Calculated properties

crystal	symmetry	case	theory	remark	⁷³Ge quadrupolar coupling constant [MHz]
rutile GeO2	P42/mnm	N on O's site, charge +2, spin 1/2, about C1 symmetry, nucleus: Ge with 5 O at 1.76 to 2.18 Å and 1 N at 1.86 Å, 1.86 Å from the atom with the most spin	DD-PBE0 on HSE06 geometries	this charge is never the stable one; the sign means little, as η is near 1	32.0